Formula  Space group  Method  Remark  Magnetic moment per atom [μB/atom]
Sc5AsS6  P1  r2SCAN  -  0.0
KTa2Mo2Si8N16  Cmcm  r2SCAN  -  0.0
ThTi$_{6}$S$_{14}$  R$\bar{3}$, rhombohedral  HSE06+D3  -  0.0
Hf2Zr4Ru5Pd2Ag2  I4/mmm  r2SCAN  -  0.0
KSr$_{7}$Ir$_{4}$Ta$_{4}$O$_{24}$  P$\bar{4}$, tetragonal  r2SCAN  the magnetic order is undecided  0.0
K4Nb4B7AsO24  P1  r2SCAN  -  0.0
NaSr4SnSe4  I-4  r2SCAN  -  0.0
diaspore (AlO(OH))  Pnma, orthorhombic  r2SCAN+D4  -  0.0
GdFe$_{15}$InSi$_{15}$O$_{48}$  P1, triclinic  r2SCAN+U  -  0.3
Ni21Cd5In9Sb7  P3  r2SCAN  -  0.0
GaAlO$_{3}$  P2$_{1}$/m, monoclinic  r2SCAN  -  0.0
Na$_{2}$Zr$_{7}$N$_{10}$  P2$_{1}$/m, monoclinic  r2SCAN  -  0.0
Hg$_{2}$Al$_{2}$Hf$_{9}$N$_{6}$  P$\bar{3}$m1, trigonal  r2SCAN  -  0.0
CaCo$_{2}$Pt$_{2}$  I4/mmm, tetragonal  r2SCAN  -  0.9
CdZrO3  Pna21  r2SCAN  -  0.0
Zr$_{12}$C$_{8}$S$_{5}$  R3m, rhombohedral  r2SCAN  -  0.0